Calculations on the (101) surface of barium zinc selenide (BaZnSe2) (space group P42/m) (12.8 Å thin film) with HSE03+SOC yield a computed band-gap energy of 2.70 eV.